We ran RPBE//r2SCAN+rVV10 on the etch step Cl2(g) → Cl (on a further Si) + Cl (on a further Si), with the surface's Si-Si and Si-Si parted (the first reaction of Cl2 near the Si-Si back bond of (*Si)SiCl3; once the site has reacted with 2 HCl) on Si(111), with one H on each top Si atom (1.15 nm² cell) (remark: not checked against measurements) and found that its E_ads before reaction (negative = bound) is 0.15 eV and its ΔE from the separated reactants to the product is -0.02 eV.